Q: What does rev-vdW-DF2 give for Ru(Me-amd)2(CO)2 adsorbed on Ru(10-15) precovered with 1.8 Me-amd per nm² (1.69 nm² cell, Me-amd: N,N'-dimethylacetamidinate) (remark: this method missed its lab check on clean surfaces)?
A: The adsorption energy E_ads (negative = bound) is -4.02 eV.

Task: estimate the rev-vdW-DF2 result for Al(N(CH₃)₂)Cl₂ adsorbed at the (100) face of NiAl with Al termination (remark: this method missed its lab check).
Answer: adsorption energy E_ads (negative = bound) -3.08 eV and E_form (ref. Al(s), CH₄(g), NH₃(g), HCl(g), H₂(g)) -3.62 eV

Task: estimate the optB88-vdW//rev-vdW-DF2 result for TaCl₄* on Al₃Ta(110) (Al-terminated) with 4.3 I per nm² pre-adsorbed (A = 1.4 nm²) (remark: the same calculation in rev-vdW-DF2 missed its lab check on clean surfaces; the layer rearranges into a higher form than its reference, and a lower one may exist; an adsorbed state may be short-lived).
Answer: adsorption energy E_ads (negative = bound) -1.50 eV

Task: estimate the ωB97M-V//r²SCAN+rVV10 result for Sn(NMe2)4 adsorbed on aminated monoclinic HfO2(001), with 3.8 bridging NH2 and 3.8 bridging OH per nm² (non-dissociative adsorption, θ = 0.95 nm⁻²) (remark: not checked against measurements; the surface is metastable, as it has a lower form; at best metastable, as a reacted form is lower in r2SCAN+rVV10).
Answer: adsorption energy (negative if bound) -1.40 eV

Task: estimate the RPBE//rev-vdW-DF2 result for chd adsorbed on Mo(110) precovered with 10.7 F per nm² (1.12 nm² cell, chd: 1,3-cyclohexadiene) (remark: the same calculation in rev-vdW-DF2 missed its lab check on clean surfaces; the layer rearranges into a higher form than its reference, and a lower one may exist; the layer has a lower arrangement that the search missed).
Answer: adsorption energy E_ads (negative = bound) -0.24 eV and change in adsorption energy relative to the clean surface (positive = weaker binding) 0.76 eV

Task: estimate the rev-vdW-DF2//r²SCAN+rVV10 result for SiH3(NMe2) adsorbed on α-cristobalite SiO2(101) with 4.9 NH2 per nm² (non-dissociative adsorption, θ = 0.61 nm⁻²) (remark: not checked against measurements; the surface is metastable, as it has a lower form).
Answer: adsorption energy (negative if bound) -0.46 eV

Task: estimate the RPBE//rev-vdW-DF2 result for MoO2Cl2 adsorbed on Si-terminated Mo3Si(110) precovered with 7.4 CH3 per nm² (1.35 nm² cell) (remark: the same calculation in rev-vdW-DF2 missed its lab check on clean surfaces; the surface itself rearranges; the layer rearranges into a higher form than its reference, and a lower one may exist; the layer has a lower arrangement that the search missed).
Answer: adsorption energy E_ads (negative = bound) 1.69 eV

Task: estimate the RPBE//rev-vdW-DF2 result for Rh(CH2CHCH2)(CO)2 adsorbed on Si-terminated MnP-type RhSi(011) (axes b < a < c) precovered with 3.8 N(CH3)2 per nm² (A = 1.58 nm²) (remark: the same calculation in rev-vdW-DF2 missed its lab check on clean surfaces).
Answer: adsorption energy E_ads (negative = bound) 0.97 eV and change in adsorption energy relative to the clean surface (positive = weaker binding) 2.01 eV

Q: What does r²SCAN+rVV10 give for ZnEt2 adsorbed on fluorinated hexagonal La2O3(0001), with 15.0 F per nm² (non-dissociative adsorption, θ = 0.83 nm⁻²) (remark: not checked against measurements; one of several forms of this termination; the surface is metastable, as it has a lower form)?
A: The adsorption energy (negative if bound) is -0.75 eV.

Task: estimate the optB88-vdW//rev-vdW-DF2 result for SiH3Cl adsorbed on Si-terminated CoSi2(111) precovered with 6.3 CH2CHCH2 per nm² (1.12 nm² cell) (remark: the same calculation in rev-vdW-DF2 missed its lab check on clean surfaces; the surface itself rearranges; the search may have missed a lower arrangement of the layer).
Answer: adsorption energy E_ads (negative = bound) -0.46 eV and change in adsorption energy relative to the clean surface (positive = weaker binding) -0.10 eV

Task: estimate the optB88-vdW//rev-vdW-DF2 result for RhCl(PF₃)₂ on the (111) surface of rhodium precovered with 11.4 aluminum atoms per nm² (A = 1.57 nm²) (remark: the same calculation in rev-vdW-DF2 missed its lab check on clean surfaces; the surface itself rearranges; the layer rearranges into a lower form than its reference; an adsorbed state may be short-lived; it may split as it lands; the search may have missed a lower arrangement of the layer).
Answer: adsorption energy E_ads (negative = bound) -4.61 eV

Task: estimate the r²SCAN+rVV10//rev-vdW-DF2 result for N₂ on Ir(100) (remark: the same calculation in rev-vdW-DF2 missed its lab check).
Answer: adsorption energy E_ads (negative = bound) -0.82 eV and E_f (vs. NH₃(g), H₂(g)) 1.17 eV

Task: estimate the ωB97M-V//r²SCAN+rVV10 result for SiF₄ on the clean bixbyite In₂O₃(111) surface (non-dissociative adsorption, θ = 0.56 nm⁻²) (remark: not checked against measurements; at best metastable, as a reacted form is lower in r2SCAN+rVV10).
Answer: adsorption energy (negative if bound) -1.66 eV

Task: estimate the rev-vdW-DF2//r²SCAN+rVV10 result for GaMe3 adsorbed on chlorinated α-Al2O3(0001), with 5.1 terminal Cl and 5.1 bridging OH per nm² (non-dissociative adsorption, θ = 0.73 nm⁻²) (remark: not checked against measurements).
Answer: adsorption energy (negative if bound) -0.35 eV

Q: What does RPBE-D3//r²SCAN+rVV10 give for CO adsorbed on bare Si(111), with adatoms and rest atoms (2×2) (coverage 0.65 per nm², intact) (remark: the same calculation in r2SCAN+rVV10 missed its lab check; at best metastable, as a reacted form is lower in r2SCAN+rVV10)?
A: The adsorption energy (negative if bound) is -0.12 eV.

Task: estimate the r²SCAN+rVV10//rev-vdW-DF2 result for Al(CH3)2Cl adsorbed on Al/Sc-terminated Al3Sc(111) precovered with 2.5 Me-amd per nm² (2.03 nm² cell, Me-amd: N,N'-dimethylacetamidinate) (remark: the same calculation in rev-vdW-DF2 missed its lab check on clean surfaces).
Answer: adsorption energy E_ads (negative = bound) -1.33 eV

Task: estimate the optB88-vdW//rev-vdW-DF2 result for a MoOI₃ surface species on tetragonal MoSi₂(110) with Mo and Si in the outermost layer (remark: the same calculation in rev-vdW-DF2 missed its lab check).
Answer: adsorption energy E_ads (negative = bound) -5.37 eV and formation energy referenced to solid Mo and gas-phase HI, H₂O and H₂ -6.44 eV

Q: What does HSE06-D3//r²SCAN+rVV10 give for SiH2(NHtBu)2 adsorbed on Ge(100)-(2×1), with one OH and one H on each dimer, and every OH on the same side of the row (non-dissociative adsorption, θ = 0.39 nm⁻²) (remark: not checked against measurements; at best metastable, as a reacted form is lower in r2SCAN+rVV10)?
A: The adsorption energy (negative if bound) is -1.05 eV.

Q: What does RPBE-D3//r²SCAN+rVV10 give for acetic acid adsorbed on AlN(0001), with three F for every four top Al atoms (non-dissociative adsorption, θ = 1.00 nm⁻²) (remark: not checked against measurements; the slab has an unscreened polarization field; a bond of the surface opens)?
A: The adsorption energy (negative if bound) is -2.59 eV.

Q: What does RPBE//rev-vdW-DF2 give for SiH₄* on TaSi₂(101̄2) (Si-terminated) with 6.5 I per nm² pre-adsorbed (A = 1.53 nm²) (remark: the same calculation in rev-vdW-DF2 missed its lab check on clean surfaces; the surface itself rearranges; an adsorbed state may be short-lived; the search may have missed a lower arrangement of the layer)?
A: The adsorption energy E_ads (negative = bound) is 0.05 eV.

Task: estimate the r²SCAN+rVV10//rev-vdW-DF2 result for Al(C₂H₅)₃ adsorbate on the Al-terminated (100) surface of RuAl precovered with 2.5 C₂H₅C₅H₄ per nm² (A = 1.61 nm²) (remark: the same calculation in rev-vdW-DF2 missed its lab check on clean surfaces).
Answer: adsorption energy E_ads (negative = bound) -0.88 eV

Task: estimate the optB88-vdW//rev-vdW-DF2 result for SiBr₂(ads) on HfSi(210) (Si-term., b < c < a) (remark: the same calculation in rev-vdW-DF2 missed its lab check; some starts fell apart, so it may be short-lived).
Answer: adsorption energy E_ads (negative = bound) -2.86 eV and ΔE_form with HBr, SiH₄ and H₂ gases as the energy reference -3.13 eV

Task: estimate the optB88-vdW//rev-vdW-DF2 result for an adsorbed Cl atom on Si-terminated tetragonal WSi₂(112) in the presence of preadsorbed Br (6.4 atoms nm⁻²) (A = 1.24 nm²) (remark: the same calculation in rev-vdW-DF2 missed its lab check on clean surfaces; the surface itself rearranges; the layer rearranges into a higher form than its reference, and a lower one may exist; the layer has a lower arrangement that the search missed).
Answer: adsorption energy E_ads (negative = bound) -3.26 eV and change in adsorption energy relative to the clean surface (positive = weaker binding) 0.54 eV

Q: What does rev-vdW-DF2//r²SCAN+rVV10 give for SiMe3(NMe2) adsorbed on fluorinated rutile SnO2(110), with 4.7 terminal F and 4.7 bridging F per nm² (non-dissociative adsorption, θ = 0.78 nm⁻²) (remark: not checked against measurements; the gap nearly closes, so it's sensitive to the cell and method; depends on the slab's thickness; at best metastable, as a reacted form is lower in r2SCAN+rVV10)?
A: The adsorption energy (negative if bound) is -1.52 eV.

Task: estimate the optB88-vdW//rev-vdW-DF2 result for SiHCl₃* on Ni/Si-terminated NiSi(111) bearing 1.9 pre-adsorbed N,N′-dimethylacetamidinate (Me-amd) ligands per nm² (1.54 nm² cell, Me-amd: N,N'-dimethylacetamidinate) (remark: the same calculation in rev-vdW-DF2 missed its lab check on clean surfaces).
Answer: adsorption energy E_ads (negative = bound) -0.78 eV